Computed values

bare copper(111) versus amorphous SiO$_{2}$, OH coverage 4.1 nm⁻², initial uptake of HfI4 with no inhibitor, 10 Pa precursor partial pressure / transition-state theory on rev-vdW-DF2//r²SCAN+rVV10 (no better than guessing on published processes) (remark: this method missed its lab check on sticking probabilities; first steps on ideal surfaces, not a film's selectivity; one patch of a glass that a learned potential made; the reference surface relaxed to a lower form; the slab has a lower form; this approach missed its lab check on selectivity; uptake on Cu(111) may be too high) / log10 of the uptake rate on Cu(111) over that on SiO2 (150 °C) 0.0 / log10 of the uptake rate on Cu(111) over that on SiO2 (250 °C) 0.0 / log10 of the uptake rate on Cu(111) over that on SiO2 (350 °C) -0.8